When the solution-phase oxidation by HO2⁻ of the Ge–Si linkage in GeF3–SiH3 (a cluster mimicking SiGe, with water as solvent) (1 M etchant, 3 extra explicit solvent waters, competing path to the lowest found, oxidation in multiple steps) is calculated with r²SCAN-D4/SMD//B3LYP-D4 (remark: this method missed its lab check; rough, as a constrained structure stands in for a saddle; ωB97M-V's barriers for Ge and SiGe are far above those from measured etch rates), the Gibbs free energy barrier at 25 °C (largest rise from the reactants or any preceding minimum) is 131.4 kJ mol⁻¹. When Si-H scission by HF2⁻ (aq., Si(OSiH3)2(SiH3)-H cluster for native Si oxide) (3 additional explicit water molecules, 1 M etchant, associative mechanism) is calculated with ωB97M-V/SMD//B3LYP-D4 (remark: this method missed its lab check), the Gibbs free energy barrier at 25 °C (largest rise from the reactants or any preceding minimum) is 58.4 kJ mol⁻¹, the decadic logarithm of the Eyring–Polanyi rate per bond in s⁻¹ at 25 °C with etchant at 1 mol dm⁻³ is 2.6 and the log k_2 (Eyring, per bond, k_2 in M⁻¹ s⁻¹, 25 °C, infinite dilution) is 2.6. When acid attack by aqueous H3O⁺ on the silicon nitride model cluster SiF3-NHSiH3 with hydrolysis of its Si–N bond (4 additional explicit water molecules, 1 M etchant, associative mechanism) is calculated with ωB97M-V/C-PCM//B3LYP-D4 (remark: this method missed its lab check; probably too high, as the hydronium must stay beside the bond; ωB97M-V's Si-N barriers are far below those from measured etch rates), the Gibbs free energy barrier at 25 °C (largest rise from the reactants or any preceding minimum) is 58.7 kJ mol⁻¹ and the decadic logarithm of the Eyring–Polanyi rate per bond in s⁻¹ at 25 °C with etchant at 1 mol dm⁻³ is 2.5. We ran LC-ωPBE-D3(BJ)/SMD//B3LYP-D4 on the aqueous cleavage of the Ga-As bond of Ga(OH)2(H2O)-AsH2 (a cluster model of GaAs) by HF (4 further explicit waters, etchant at 1 mol/L, a path on which the metal first binds the new group) (remark: this method missed its lab check; the metal has fewer neighbors than in many solids, so may react far more easily than its film; the metal may hold too few waters; ωB97M-V's barriers on metals are below measured ones) and found that its Gibbs free energy barrier at 25 °C (largest rise from the reactants or any preceding minimum) is 64.1 kJ mol⁻¹ and its decadic logarithm of the Eyring–Polanyi rate per bond in s⁻¹ at 25 °C with etchant at 1 mol dm⁻³ is 1.6. When the Si–H oxidation reaction of SiH2(OH)-H with the HO2⁻ ion in aqueous solution (extra explicit H2O: 3, etchant: 1 mol/L, reaction type: multistep oxidation) is calculated with ωB97M-V/C-PCM//B3LYP-D4 (remark: this method missed its lab check), the Gibbs free energy barrier at 25 °C (largest rise from the reactants or any preceding minimum) is 61.8 kJ mol⁻¹ and the decadic logarithm of the Eyring–Polanyi rate per bond in s⁻¹ at 25 °C with etchant at 1 mol dm⁻³ is 2.0. When aqueous-phase Si–N bond breaking by HF in silicon nitride modeled by the Si(NH2)3-NH2 cluster (no additional explicit waters, 1 M etchant, associative pathway) is calculated with PBE0-D3(BJ)/SMD//B3LYP-D4 (remark: this method missed its lab check; ωB97M-V's Si-N barriers are far below those from measured etch rates), the Gibbs free energy barrier at 25 °C (largest rise from the reactants or any preceding minimum) is 43.5 kJ mol⁻¹ and the decadic logarithm of the Eyring–Polanyi rate per bond in s⁻¹ at 25 °C with etchant at 1 mol dm⁻³ is 5.2. When the aqueous cleavage of the Si-H bond of SiH(CH3)2-H (a cluster model of hydrogen-rich SiC or SiCO) by water (direct reaction in pure water with 3 more waters included explicitly, no intermediate adduct) is calculated with LC-ωPBE-D3(BJ)/SMD//B3LYP-D4 (remark: this method missed its lab check), the Gibbs free energy barrier at 25 °C (largest rise from the reactants or any preceding minimum) is 147.3 kJ mol⁻¹ and the log10 of the pseudo-first-order Eyring rate constant per bond in s⁻¹ at 25 °C in pure water is -13.0. When OH⁻-mediated Ge–Si bond breaking with N(CH3)4⁺ participation in the SiGe model compound Ge(SiH3)3-SiH3 in water (direct mechanism with no adduct intermediate, 3 additional explicit waters, preformed etchant complex at 1 mol/L) is calculated with PBE0-D3(BJ)/SMD//B3LYP-D4 (remark: this method missed its lab check; ωB97M-V's barriers for Ge and SiGe are far above those from measured etch rates), the Gibbs free energy barrier at 25 °C (largest rise from the reactants or any preceding minimum) is 124.6 kJ mol⁻¹ and the log10 k (Eyring, per bond, k in s⁻¹, 25 °C, 1 M preassociated etchant) is -9.0. We ran ωB97M-V/SMD//B3LYP-D4 on the Ge-Ge oxidation step for SiGe in aqueous H2O2 (cluster model: Ge(GeH3)(SiH3)(OH)-GeH3) (1 M etchant, 3 extra explicit solvent waters, competing path to the lowest found, oxidation in multiple steps) (remark: this method missed its lab check; ωB97M-V's barriers for Ge and SiGe are far above those from measured etch rates) and found that its Gibbs free energy barrier at 25 °C (largest rise from the reactants or any preceding minimum) is 152.4 kJ mol⁻¹. We ran PBE0-D3(BJ)/SMD//B3LYP-D4 on the aqueous cleavage of the Si-N bond of Si(SiH3)(NH2)2-NHSiH3 (a cluster model of silicon-rich nitride) by HF with H3O⁺ (3 additional explicit water molecules, 1 M preassociated etchant, associative pathway) (remark: this method missed its lab check; probably overstates the barrier, as another protonated group would leave first; ωB97M-V's Si-N barriers are far below those from measured etch rates) and found that its ΔG‡(25 °C, largest rise from reactants or any earlier minimum, incl. off-path) is 41.6 kJ mol⁻¹ and its log10 k (Eyring, per bond, k in s⁻¹, 25 °C, 1 M preassociated etchant) is 5.5. When the aqueous cleavage of the Si-Si bond of SiH(OSiH3)(SiH3)-SiH3 (a cluster model of silicon's native oxide) by water (helped by NH3) (3 additional explicit water molecules, 1 M etchant, associative mechanism) is calculated with ωB97M-V/SMD//B3LYP-D4 (remark: this method missed its lab check), the Gibbs free energy barrier at 25 °C (largest rise from the reactants or any preceding minimum) is 51.9 kJ mol⁻¹, the decadic logarithm of the Eyring–Polanyi rate per bond in s⁻¹ at 25 °C with etchant at 1 mol dm⁻³ is 3.7 and the log k_2 (Eyring, per bond, k_2 in M⁻¹ s⁻¹, 25 °C, infinite dilution) is 3.7. When the aqueous cleavage of the In-As bond of In(OH)2(H2O)-AsH2 (a cluster model of InAs) by OH⁻ (1 further explicit water, etchant at 1 mol/L, hydrolysis) is calculated with ωB97M-V/SMD//B3LYP-D4 (remark: this method missed its lab check; the metal has fewer neighbors than in many solids, so may react far more easily than its film; the metal may hold too few waters; with so few waters the barrier may be far off; ωB97M-V's barriers on metals are below measured ones), the Gibbs free energy barrier at 25 °C (largest rise from the reactants or any preceding minimum) is 107.4 kJ mol⁻¹ and the decadic logarithm of the Eyring–Polanyi rate per bond in s⁻¹ at 25 °C with etchant at 1 mol dm⁻³ is -6.0. When the aqueous cleavage of the Si-O bond of Si(OH)3-OH by water (helped by H3PO4) (3 further explicit waters, etchant at 1 mol/L, a second alternative to the lowest path found, associative path) is calculated with ωB97M-V/C-PCM//B3LYP-D4 (remark: this method missed its lab check), the Gibbs free energy barrier at 25 °C (largest rise from the reactants or any preceding minimum) is 94.2 kJ mol⁻¹. We ran PBE0-D3(BJ)/SMD//B3LYP-D4 on Si–C bond cleavage in the SiC or SiCO cluster model Si(OH)F2-CH2SiH3 by H3PO4 in aqueous solution (3 additional explicit water molecules, 1 M etchant, associative mechanism) (remark: this method missed its lab check) and found that its Gibbs free energy barrier at 25 °C (largest rise from the reactants or any preceding minimum) is 156.8 kJ mol⁻¹ and its decadic logarithm of the Eyring–Polanyi rate per bond in s⁻¹ at 25 °C with etchant at 1 mol dm⁻³ is -14.7. When the ring opening of Si(OH)2O(SiH2O), a cluster model of strained SiO2, by H2PO4⁻ in aqueous solution at the Si–O bond of Si(OH)2-O (3 additional explicit water molecules, 1 M etchant, associative mechanism) is calculated with ωB97M-V/SMD//B3LYP-D4 (remark: this method missed its lab check), the Gibbs free energy barrier at 25 °C (largest rise from the reactants or any preceding minimum) is 10.3 kJ mol⁻¹ and the decadic logarithm of the Eyring–Polanyi rate per bond in s⁻¹ at 25 °C with etchant at 1 mol dm⁻³ is 11.0. When the rupture of the Si–N linkage upon HF2⁻ attack on Si(NH2)3–NH2 (a molecular model of silicon nitride) in aqueous media (with 6 extra explicit water molecules and 1 M etchant, via an associative route other than the lowest route identified) is calculated with ωB97M-V/C-PCM//B3LYP-D4 (remark: this method missed its lab check; ωB97M-V's Si-N barriers are far below those from measured etch rates), the Gibbs free energy barrier at 25 °C (largest rise from the reactants or any preceding minimum) is 42.0 kJ mol⁻¹.